Simulation summary

monoclinic HfO2 (P21/c), Nb on Hf's site next to Sn on Hf's site, charge -2, spin 1/2, about C1 symmetry, nucleus: O with 1 Hf at 2.01 Å, 1 Nb at 2.02 Å and 1 Sn at 2.25 Å, 2.02 Å from the atom with the most spin by PBEsol on HSE06 geometries -> isotropic ¹⁷O hyperfine coupling a 5.57 MHz, axial ¹⁷O hyperfine coupling b (A∥ = a + 2b) -4.36 MHz, quadrupole coupling eQVzz/h of ¹⁷O 1.66 MHz, net spin on the atom (in its Voronoi cell) 0.042 electrons